Simulation summary

compound, symmetry, system, functional, result
W3Ge, Pm-3n, "neutral H_i defect, 32-atom simulation cell", r²SCAN, greatest distance moved by any host atom 0.090 Å
MnFe3Ni, I4mm, "(110) surface, 9.8 Å film", r²SCAN, density of states within about 0.2 eV of the Fermi energy 0.667 states/eV per atom; spin polarization near the Fermi level -55.27 %; maximum local spin moment 3.983 Bohr magnetons
ordered In0.2Al0.8N, I-4, -, PBEsol, bulk modulus B0 186 GPa
La3NiCu3 (100), C2/m, film 10.0 angstroms in thickness, HSE12s, theoretical band gap 0.00 eV